First-principles data

With HSE06, we obtain for a neutral vacancy on the Al sublattice (V_Al) in Al2 C3 N3 Zr8 (P3̄m1) (48-atom cell) a density of states within about 0.4 eV of the Fermi level of 0.280 states/eV per atom.
With vdW-DF2, we obtain for Ag5 Au1 Zn6(0 1 0) surface (Cmmm) (6.6 Å film) (remark: doubtful: it includes the strain energy of another functional's geometry) a surface energy of 0.29 J/m2.
Calculations on the (100) surface of InGaAl3P5 (Imm2) (3.9 Å film) with HSE06 yield a mean distance to the nearest neighbour of 2.307 Å, a distance between the film's outermost nuclei of 2.613 Å and a shortest distance between two atoms of 2.278 Å.
With PBEsol, we obtain for a (112̄0) surface slab of As2 Mg1 Sn2 (about 8 Å thick (on the ordered crystal's own axes), with Zn for the outermost Sn) a work function of 4.71 eV.
Calculations on a neutral Mg-on-In antisite in Mg3Rh2PdIn3 (P-62m) (27-atom cell, from the pure elements) with PBEsol yield a defect formation energy of 0.08 eV.
With HSE06, we obtain for As replacing P (As_P) (site 4 of 4) in Ga1 In2 P3 (Pmm2) (1 in 12) (remark: doubtful: it includes the strain energy of another functional's geometry) a substitution energy of 0.02 eV.
Calculations on Ge4 Hf2 Mo3(0 1 0) surface (P2₁/c) (10.2 Å film) with HISS yield a work function of 3.78 eV.
With HSE06, we obtain for the (10-10) surface of Rb2LiTiCl6 (P-3m1) (6.0 Å film) an ionization energy of 5.23 eV.
With HSE06, we obtain for the (100) surface of TaGa2Al (I4/mmm) (7.6 Å film) a calculated band gap of 0.00 eV.
Calculations on a 2D sheet of In2 S1 Te1 with LDA (remark: doubtful) yield an ionization energy of 5.74 eV.
Calculations on Ag1 Bi1 Cu1 K4 Sb1 (Cm) with r2SCAN yield a bulk modulus of 19 GPa.
Calculations on Ge replacing In (Ge_In) (site 1 of 4) in As1 Ga2 In2 P3 (Pm) (1 in 8) with MACE-MPA-0 (machine-learned potential) yield a substitution energy of 0.97 eV.